compound & symmetry & system & method & remark & result \\
\hline
Sn3Si6C & Imm2 & (001) biaxial strain, ε = +0.5% & mBEEF & doubtful: the k-mesh, or the interpolation on it, may be too coarse & average DOS within approximately ±0.2 eV of the Fermi level 0.134 states/eV per atom \\
Hf3Mo2C2N3 & R3m & in the Hf3Cr2C2N3 lattice & r²SCAN & - & average DOS within approximately ±0.2 eV of the Fermi level 0.409 states/eV per atom \\
Nb3RuMo4 & P4/mmm & - & r²SCAN & - & average DOS within approximately ±0.2 eV of the Fermi level 0.873 states/eV per atom; Hill shear modulus 74.44 GPa; VRH Young's modulus 202.2 GPa; elastic constant C11 350.8 GPa; elastic constant C12 192.4 GPa; elastic constant C13 170.1 GPa \\
WNi5Al4 & P4/mmm & - & GGA-PBEsol & - & average DOS within approximately ±0.2 eV of the Fermi level 0.592 states/eV per atom \\
Fe4Co2PtNi3 & Amm2 & P = 6 GPa & GGA-PBEsol & - & average DOS within approximately ±0.2 eV of the Fermi level 0.814 states/eV per atom; spin polarization around the Fermi energy -32.13 %; maximum spin magnetic moment on a single atom 2.652 μ_B \\
Ge2Si & I4/mmm & started as I4/mmm & GGA-PBEsol & - & average DOS within approximately ±0.2 eV of the Fermi level 0.423 states/eV per atom; Fermi-surface average of v_F 11.77 10⁵ m/s \\
PbSn2HgSe4 & Cmmm & - & r²SCAN & - & average DOS within approximately ±0.2 eV of the Fermi level 0.133 states/eV per atom \\
ZnBi2 & P-3m1 & - & HSE06 & doubtful & average DOS within approximately ±0.2 eV of the Fermi level 0.288 states/eV per atom \\
SrNiCuSi & R3m & - & r2SCAN-L & - & average DOS within approximately ±0.2 eV of the Fermi level 0.456 states/eV per atom; Fermi-surface average of v_F 5.525 10⁵ m/s \\
D022 TaAl3 & I4/mmm & - & GW (G0W0@PBE) & - & average DOS within approximately ±0.2 eV of the Fermi level 0.140 states/eV per atom \\
V3FeN & Cmcm & - & r²SCAN & - & average DOS within approximately ±0.2 eV of the Fermi level 0.935 states/eV per atom \\
La4Au3Cu & Pmm2 & in the La4Ir3Cu lattice & optB88-vdW & - & average DOS within approximately ±0.2 eV of the Fermi level 0.858 states/eV per atom \\
TiNiSi2 & Cmcm & - & optB86b-vdW & - & average DOS within approximately ±0.2 eV of the Fermi level 0.296 states/eV per atom \\
Bi2Te3-type In2Te3 & R-3m & - & r2SCAN+D3(BJ) & - & average DOS within approximately ±0.2 eV of the Fermi level 0.225 states/eV per atom \\
Hf2IrSi2 & C2/m & P = 8 GPa & rMGGAC & - & average DOS within approximately ±0.2 eV of the Fermi level 0.399 states/eV per atom \\
RbKHgSb & F-43m & - & HSE06 & - & average DOS within approximately ±0.2 eV of the Fermi level 0.457 states/eV per atom; Fermi-surface average of v_F 4.520 10⁵ m/s \\
HgS & P3121 & - & r²SCAN & - & average DOS within approximately ±0.2 eV of the Fermi level 0.303 states/eV per atom \\
HfWS3Se & R3m & - & HSE06+D3(BJ) & - & average DOS within approximately ±0.2 eV of the Fermi level 0.181 states/eV per atom \\
Si2C3 & Imma & (010) biaxial strain, ε = +0.8% & r2SCAN+D3(BJ)-ATM & doubtful: the k-mesh, or the interpolation on it, may be too coarse & average DOS within approximately ±0.2 eV of the Fermi level 0.203 states/eV per atom \\
RuCoCuAl & P4mm & shear strain of +4.5% between the [001] and [110] directions & rMS-RPBEl & - & average DOS within approximately ±0.2 eV of the Fermi level 0.902 states/eV per atom; Fermi-surface average of v_F 2.876 10⁵ m/s; spin polarization around the Fermi energy -44.76 %; maximum spin magnetic moment on a single atom 1.237 μ_B \\
La4PdAg3 & Pmm2 & (001) biaxial strain, ε = +1.5% & HSE06 & - & average DOS within approximately ±0.2 eV of the Fermi level 0.734 states/eV per atom; total energy per atom referenced to zero strain 2.008 meV per atom; ⟨σ_∥⟩ (tension positive) 0.756 GPa \\
Mn4GeC2As & P-6m2 & - & HSEsol & - & average DOS within approximately ±0.2 eV of the Fermi level 0.354 states/eV per atom; spin polarization around the Fermi energy 13.73 %; maximum spin magnetic moment on a single atom 3.291 μ_B \\
WSiC2 & P63mc & on the lattice of TiSiC2 & r²SCAN & - & average DOS within approximately ±0.2 eV of the Fermi level 0.513 states/eV per atom \\
V2MnSn5Si & C2 & +3.6% equibiaxial strain in (001), other strain components zero & BEEF-vdW & - & average DOS within approximately ±0.2 eV of the Fermi level 0.806 states/eV per atom; spin polarization around the Fermi energy 28.02 %; maximum spin magnetic moment on a single atom 3.347 μ_B \\